Simulation summary

Compound & Space group & Method & VRH shear modulus G [GPa] & Young's modulus (Voigt–Reuss–Hill average) [GPa] & Poisson's ratio (Hill) & Longitudinal sound velocity vl (polycrystalline) [km s⁻¹] & Transverse wave speed cT in a polycrystalline solid [km s⁻¹] & Debye temperature ΘD from the average sound velocity [K] \\
\hline
Al5NiCuCo2Ru & Amm2 & MACE-MPA-0 (machine-learned potential) & 85.27 & 219.9 & 0.289 & 6.722 & 3.659 & 524.8 \\